DFT-r2SCAN run on orthorhombic Nb₃Si₄Ti₃ (space group Amm2) finished: V/N = 15.4 Å^3/atom